DFT results

With r2SCAN+rVV10, we obtain for the reaction O-TiCl3* + H2O → O-TiCl2(OH)* + HCl (co-reactant's ligand exchange; following O-H* + TiCl4 → O-TiCl3* + HCl; the grafted Ti is bonded to one O and one OH of the surface) on non-crystalline InGaZnO<sub>4</sub> with 6.9 surface OH per nm² (A = 1.16 nm² per surface cell) (remark: not checked against measurements; one patch of a glass that a learned potential made) a precursor-state adsorption energy before reaction (negative = bound) of -0.89 eV, an overall reaction energy, from separated reactants to separated products of 0.00 eV, a ΔE<sub>rxn</sub> from the separated reactants to the adsorbed products, prior to desorption of -0.40 eV and a desorption energy E<sub>des</sub> (gaseous product) of 0.40 eV.
Calculations on the reaction Si3H8(g) → Si2H5* + SiH3* (dissociative adsorption) at the two atoms of one dimer (bare Ge and bare Ge) on otherwise Cl-covered Ge(001)-2×1 (2.56 nm² cell) with RPBE//r2SCAN+rVV10 (remark: r2SCAN+rVV10 missed its lab check on barriers; one fragment hasn't reached its own site; other bonds change too) yield an activation energy for the back reaction of 0.06 eV.
Calculations on vacancy-assisted diffusion of substitutional F on O sites in tetragonal rutile tin dioxide (path: the lowest for long-range travel, charge +3) with DFT-r2SCAN (remark: the pair may not be bound; a rival form or path lies close; not checked against measurements) yield a pressure derivative of the migration barrier, dE_m/dP of -0.4 Å^3, a slope of migration energy vs. tensile biaxial strain in the (001) plane of 16 meV/%, a minimum strain derivative of the migration barrier over orientations, uniaxial stress along [100] (tensile strain positive) of -49 meV/% and a max. dE_m/dε over orientations (uniaxial stress ∥ [100], tensile ε > 0) of 56 meV/%.
With DFT-r2SCAN, we obtain for an O atom (bonded to 2 In, 1 Ga and 1 Zn; 3.45 Å from the defect) at an O vacancy (charge 0; the missing O was bonded to 2 In and 2 Zn; nearest metals In at 2.0 Å, In at 2.2 Å, Zn at 2.6 Å, Zn at 3.1 Å and In at 3.7 Å) in amorphous In-Ga-Zn-O (In:Ga:Zn = 2:1:2) (remark: such values missed their lab check; a learned potential made the glass; it may ionize in a larger cell) a ¹⁷O C_Q of -0.70 MHz and an asymmetry parameter of the nuclear quadrupole interaction of 0.58.
Calculations on an O atom (bonded to 1 H at 0.96 Å and 2 Al at 1.79 to 1.81 Å; bonded to the added H; 4.3 Å into the amorphous Al2O3 from the interface) at an O vacancy with added 2 H (charge +2; 1.4 Å into the amorphous Al2O3 from the interface) in a stack of all-amorphous Al<sub>2</sub>O<sub>3</sub>-on-InGaZn<sub>4</sub>O<sub>7</sub> stack with DFT-HSE06 (remark: one small model of the interface; includes a wider rearrangement of the stack) yield a ground-state O partial charge from intrinsic atomic orbitals of -0.76 e.
Calculations on Sn on S's site in free-standing monolayer 1T-HfS2 with DFT-HSE06 (remark: a further charge may be stable) yield a q at E<sub>F</sub> = E<sub>VBM</sub> + E<sub>g</sub>/2 of 2 e, a highest accessible stable charge state q of 2 e and a q<sub>min</sub> (stable charge states) of 0.00 e.
Calculations on the reaction NH3(g) + CH3* → NH2* + CH4(g) (exchange with a surface group; the molecule's H atom bonds to the surface group's C atom, and the rest of the molecule stays on the surface) at a surface Ga atom on otherwise H-terminated GaN(0001) with one Mg atom substituted at the nearest equivalent top-layer site not bonded to the reaction site (H on 3 of every 4 surface atoms, including a neighbouring Ga, 1.05 nm² slab cell) with RPBE//r2SCAN+rVV10 (remark: not checked against measurements; other bonds change too; the surface rearranged as it relaxed) yield a forward barrier from the beginning of the reaction path of 1.43 eV, a transition-state energy relative to the separated reactants of 0.49 eV and a reverse reaction barrier relative to the adsorbed product state of 0.70 eV.
Calculations on the ligand transfer Cl* + H(Me2amd) → Me2amd* + HCl (Me2amd = N,N'-dimethylacetamidinate), which hands Me2amd to a top Cu atom (originally bonded to 4 Cl) on CuCl<sub>2</sub> (001) surface (surface area of 1.67 nm² per cell) with rev-vdW-DF2//r2SCAN+rVV10 (remark: not checked against measurements; a lower magnetic state may exist; a surface atom is also pulled from its site; its electronic state is in doubt; the product has a lower form) yield a net reaction energy including product desorption, relative to the separated reactants of 0.98 eV and a desorption energy of the product molecule of 0.14 eV.
Calculations on the reaction Al-N + HBr → Al-Br + H-N of one molecule with one Al-N bond in non-crystalline AlN (one scissile bond of 1.84 Å chosen for a low-energy transition state and product, 4 N around the attacked Al, 3 Al around the leaving N at 104° and 120° to the scissile bond) with PBE0-D3(BJ) on r2SCAN+rVV10 geometries (remark: the same calculation in r2SCAN+rVV10 missed its lab check on reaction energies; a learned potential made the glass; other bonds change too; the search is unsure in glasses with a metal; the molecule falls apart with no barrier; the attacked bond doesn't fully break) yield an energy change on reaction, starting from the free gas and the gas-free glass (negative when favoured) of -1.39 eV.
Calculations on the elementary step cyclo[C(C(CH)(CH<sub>2</sub>))CH(O)CHC(C)CHCH]* + O* -> cyclo[C(C(C)(CH<sub>2</sub>))CH(O)CHC(C)CHCH]* + OH* on the Ru(0001) surface with harmonic transition-state theory on optB88-vdW//rev-vdW-DF2 (remark: the same calculation in rev-vdW-DF2 missed its lab check on barriers) yield a log10 of the site-normalized forward rate constant in s⁻¹ at unit coverages, 200 °C of -2.7, a log10 of the site-normalized forward rate constant in s⁻¹ at unit coverages, 300 °C of 0.0, a log10 of the site-normalized forward rate constant in s⁻¹ at unit coverages, 400 °C of 2.0 and a 300 °C reverse rate constant per site at unit coverages, log10(k/s⁻¹) of 4.2.
With optB88-vdW//rev-vdW-DF2, we obtain for the reaction B2* → 2 B* on Ni/Si-terminated NiSi(111) (remark: the same calculation in rev-vdW-DF2 missed its lab check; the saddle has no imaginary mode on a rigid slab; the barrier may be too low, as DFT didn't follow the whole path) an activation barrier relative to the adsorbed reactant of 0.58 eV.
With LAK + Boltzmann transport with a constant mean free path, we obtain for monoclinic rubidium copper selenide Rb<sub>3</sub>Cu<sub>8</sub>Se<sub>6</sub> in No. 12 (crystal structure from r²SCAN, cell edges b, c, a in order of increasing length) (remark: the same calculation in r2SCAN missed its lab check; so anisotropic that a polycrystal's value can lie far from the mean) a Hall carrier density at 295 K from the absolute value of the average Hall coefficient of 1.05 ×10²² cm⁻³ and a ratio of Hall mobility to mean free path (in nm) at 295 K of 1.08 cm²/Vs.
With LAK, we obtain for hexagonal niobium germanide Nb<sub>5</sub>Ge<sub>3</sub> in No. 193 (structure optimized with r2SCAN) a Sharvin conductance per unit area through the (0001) plane of 0.314 ×10¹⁵ S/m², a Sharvin conductance per unit area through the (10-10) plane of 0.226 ×10¹⁵ S/m², a Sharvin conductance per unit area through the (11-20) plane of 0.226 ×10¹⁵ S/m² and a Sharvin conductance per unit area through the (10-11) plane of 0.291 ×10¹⁵ S/m².
With r2SCAN+rVV10, we obtain for a surface O atom (bonded to 2 H and Hf; donating an H bond to O; 0.1 Å below the adsorbate-free surface's top heavy atom) beside reacted SiCl4 (split into Cl3Si (on O) and Cl (on Hf)) on non-crystalline HfO<sub>2</sub> carrying 6.7 OH per nm² of surface (surface coverage 0.84 nm⁻²) (remark: one small patch, and a learned potential made the glass; other products may be lower) a minimum O–H bond length of 0.96 Å, a maximum O–H bond length of 1.00 Å, a d_O-Hf of 2.27 Å and a H-bond distance between its own H and the accepting O atom of 1.67 Å.
Calculations on the reaction O-H* + Si2Cl6 → O-Si(SiCl3)Cl2* + HCl at a full inhibitor layer of (dimethylamino)trimethylsilane (bound by SiMe3(NMe2) + H* → SiC3H9* + C2H7N; 2.8 per nm²), less one molecule per cell, on non-crystalline SiO<sub>2</sub> with 4.1 surface OH groups per square nanometer (A = 1.45 nm² per cell) with r2SCAN+rVV10 (remark: one patch of a glass that a learned potential made; the slab has a lower form) yield a Bader charge on the reacting O atom in the transition state of -1.57 e, a Bader charge on the reacting H atom in the transition state of 0.59 e, a Bader charge on the reacting Si atom in the transition state of 2.25 e and a Bader charge on the reacting Cl atom in the transition state of -0.63 e.
With DD-r2SCAN, we obtain for B on Ge's site next to a vacancy of Si in zinc-blende SiGe in F-43m (an ordered alloy, net spin 1 μB at charge 0 and 2 μB at charge -1) (remark: the spin is unsure; such barriers missed their lab check, and real ones can be far lower) a Marcus barrier for electron capture in charge state 0 of 0.78 eV and a Marcus barrier for hole capture in charge state -1 of 0.15 eV.
With r2SCAN+rVV10, we obtain for the reaction Si-O + HCl → Si-Cl + H-O of one molecule with one Si-O bond in fluorinated silica glass (SiOF) at 7 at.% F (simulated as Si<sub>36</sub>F<sub>8</sub>O<sub>68</sub>) (reaction at the bond whose TS lies lowest of those examined) (remark: barely checked against measurements; the glass is a bond-switching model; probably about 0.2 eV too low, to judge by coupled cluster on molecules) a barrier to reaction from the molecule's energetically most favourable state beside the bond of 1.30 eV.
Calculations on tetragonal Hf<sub>2</sub>Si (dihafnium silicide) in No. 140 (monocrystalline, zero surface specularity, mean over crystallographic orientations) with r2SCAN + a Boltzmann size-effect model (remark: not checked against measurements; its bulk resistivity comes from a calculation that missed its lab check) yield an electrical resistivity as a 5 nm thin film at 295 K of 53.7 μΩ cm, an electrical resistivity as a 10 nm thin film at 295 K of 40.8 μΩ cm, an electrical resistivity as a 20 nm thin film at 295 K of 33.8 μΩ cm and an electrical resistivity as a 50 nm thin film at 295 K of 29.6 μΩ cm.
Calculations on the reaction of adsorbed H<sub>2</sub>O with adsorbed O to form 2 adsorbed OH on aluminum-terminated Al<sub>3</sub>Ta(110) with harmonic transition-state theory on optB88-vdW//rev-vdW-DF2 (remark: the same calculation in rev-vdW-DF2 missed its lab check on barriers) yield a log10 of the site-normalized forward rate constant in s⁻¹ at unit coverages, 200 °C of 11.0, a log10 of the site-normalized forward rate constant in s⁻¹ at unit coverages, 300 °C of 11.1, a log10 of the site-normalized forward rate constant in s⁻¹ at unit coverages, 400 °C of 11.2 and a 300 °C reverse rate constant per site at unit coverages, log10(k/s⁻¹) of 4.8.
Calculations on the surface reaction Ta(NH)F<sub>2</sub>(ads) → Ta(HF)NF(ads) on N-terminated ε-TaN(10-11) with rev-vdW-DF2 yield a r(N···H) of the scissile bond in the transition structure of 3.03 Å, a F-H bond length in the transition state (forming bond) of 0.94 Å, a magnitude of the TS imaginary frequency with the slab atoms held fixed of 175 cm⁻¹, a net QTAIM charge on the adsorbate in the transition state of 0.12 e and a ZPE correction to the forward barrier of -0.05 eV.
With ωB97M-V/C-PCM//B3LYP-D4, we obtain for the aqueous cleavage of the Si-N bond of Si(NHSiH3)3-NH2 (a cluster model of silicon nitride) by OH⁻ (3 further explicit waters, etchant at 1 mol/L, associative path) (remark: this method missed its lab check) a G(reactant complex) − G(separated reactants) at 25 °C of 29.5 kJ/mol, a ΔG of TS1 for Si-O bond formation at 25 °C with respect to the separate reactants of 57.9 kJ/mol, a G<sub>rel</sub> of the 1st intermediate (adduct, T = 25 °C, referenced to separated reactants) of 30.7 kJ/mol, a G(TS2) − G(separated reactants) for H transfer at 25 °C of 33.7 kJ/mol, a ΔG of the second intermediate vs. separated reactants (adduct, 25 °C) of 17.6 kJ/mol and a free energy of the product complex with respect to the isolated reactants at 25 °C of -47.1 kJ/mol.
With DFT-r2SCAN, we obtain for a Ga atom (bonded to 4 O at 1.80 to 1.87 Å) in amorphous In-Ga-Zn oxide (In:Ga:Zn = 1:3:2) (defect-free, quenched sample 4) (remark: such values missed their lab check; a learned potential made the glass) a NQCC C_Q for Ga-71 of -10.8 MHz and an asymmetry parameter of the nuclear quadrupole interaction of 0.79.
Calculations on Br on O's site at the inversion domain boundary of the type IDB* on (10-10) in ZnO in P63mc (charge +1) with HSE06 on r2SCAN geometries (remark: not checked against measurements) yield an E<sub>seg</sub> at the site nearest the fault plane, negative for binding of -0.042 eV.
With r2SCAN ΔSCF on r2SCAN+rVV10 geometries, we obtain for a C atom (bonded to 3 H and C) of intact adsorbed EtCOOH on bare CoSi2(111), ending in a Si-Co-Si trilayer (coverage 0.91 per nm²) (remark: its lab check passed, but had no case like this; at best metastable, as a reacted form is lower; the hole is probably overscreened in this small cell; a charge-transfer final state, so the main line may lie higher) a C 1s binding energy (referenced to the Fermi level, calibrated to one measured line) of 285.68 eV.
With HSE06 ΔSCF on r2SCAN geometries, we obtain for an O atom (neighbours Ga at 1.87 Å (which has 5 O), Ga at 1.88 Å (4 O), Ga at 1.94 Å (5 O); 2.79 Å from the defect) at an O vacancy holding one H (charge +1; as H on metal; the missing O was bonded to 3 Ga; nearest metals Ga at 1.8 Å, Ga at 2.0 Å, Ga at 2.3 Å, Ga at 3.1 Å and Ga at 3.2 Å) in amorphous Ga2O3 (remark: not checked against measurements; a learned potential made the glass; without the cell's charged background, about 0.2 eV higher per unit of positive charge) a ΔE<sub>B</sub>(O 1s) with respect to the pristine-film O average of 0.54 eV.
With rev-vdW-DF2, we obtain for the reaction IrF* → Ir* + F* on Ir(211) precovered with 7.3 CO per nm² (in-plane cell area 1.09 nm²) (remark: this method missed its lab check on clean surfaces' barriers; the layer rearranges into a lower form than its reference; the layer has a lower arrangement that the search missed) a reverse activation barrier from the separately adsorbed products of 0.21 eV.
Calculations on the reaction Si-C + H2 → Si-H + H-C of one molecule with one Si-C bond in hydrogenated amorphous silicon carbonitride (a-SiCN:H, 39 at.% H, Si<sub>36</sub>N<sub>22</sub>C<sub>28</sub>H<sub>54</sub> cell) (at one 1.89 Å bond picked for a low product, with the attacked Si bonded to 1 H, 1 N and 2 C, and the leaving C to 1 H and 3 Si at angles of 90°, 110° and 146° to the bond, in the product) with r2SCAN+rVV10 (remark: the glass is a bond-switching model) yield a net Bader charge of the silicon atom under attack of 2.80 e, an AIM charge on the departing carbon atom of -1.41 e, an AIM charge on the attacking hydrogen atom from the reactant molecule of -0.68 e and a Bader charge on the transferred H atom of 0.00 e.
With r2SCAN+rVV10, we obtain for wz-GaN:Li,Ti with 12.5% Li and 25% Ti as percentages of all cation sites (zero pressure, one Ga<sub>30</sub>Ti<sub>12</sub>Li<sub>6</sub>N<sub>48</sub> SQS) (remark: not checked against measurements; functionals disagree widely) an electromechanical coupling coefficient k_t² of 5.3 %.
With PBEsol + Boltzmann transport with electron-phonon scattering, we obtain for orthorhombic La-Au compound LaAu in No. 63 (lattice constants a < c < b) (remark: the same calculation in r2SCAN missed its lab check on Hall coefficients for a constant mean free path) an initial slope dρ_H/dB of the ordinary Hall resistivity for B ∥ a at 295 K (negative if electron-like) of -2.87 ×10⁻¹⁰ m³/C, an ordinary R<sub>H</sub> (B ∥ b, B → 0, 295 K) of -3.14 ×10⁻¹⁰ m³/C, an ordinary Hall coefficient R<sub>0</sub> in the low-field limit (T = 295 K, H ∥ c, negative for electrons) of -2.19 ×10⁻¹⁰ m³/C, an orientationally averaged weak-field ordinary Hall coefficient at 295 K of -2.73 ×10⁻¹⁰ m³/C and a phonon-limited Hall mobility at 295 K from direction-averaged transport coefficients of 12 cm²/Vs.
Calculations on In_3 on bare β-Mo<sub>2</sub>N-type tetragonal W<sub>2</sub>N(001) (most favorable adsorption geometry found, cluster unreacted with the surface) with r2SCAN+rVV10 (remark: this method missed its lab check; the program warned about an electronic state; the slab's magnetism may be an artefact; the surface is metastable, as it has a lower form) yield an average adatom–adatom binding energy per atom of the cluster, isolated-adatom reference (positive = attractive) of 0.01 eV, an energy cost of splitting off one atom as an isolated adatom of 0.26 eV and an energy released per atom on forming the adsorbed cluster from free gas-phase atoms (positive if exothermic) of 3.52 eV.
With PBE0-D3(BJ)//ωB97X-D3(BJ), we obtain for the gas-phase ion-pair formation e⁻ + Mo(vinyl)F5 → Mo(vinyl)F4⁺ + F⁻ + e⁻ (remark: not checked against measurements) a minimum energy thermochemically required for the reaction at 0 K of 8.89 eV.
Calculations on the recoil ejection of F from the surface of Si(100)-(2×1), with one H on each dimer atom, then modified (H replaced by F: 1.7 per nm²) (kick along the outward normal to the F atom, which has 1 F-Si bond to the surface and is outermost, 1.18 nm² cell at 0 K) with r2SCAN molecular dynamics (remark: this method missed its lab check on differences between elements' cohesive energies) yield a threshold recoil energy of 6.65 eV and a minimum recoil energy for ejection over the removal energy at frozen geometry of 1.14.